DFT results

Calculations on RhH(PF$_3$)$_4$ on the (111) surface of rhodium precovered with 5.7 CO species per nm² (surface cell area 1.57 nm²) with rev-vdW-DF2 yield an adsorbate Rh–H bond length of 1.82 Å.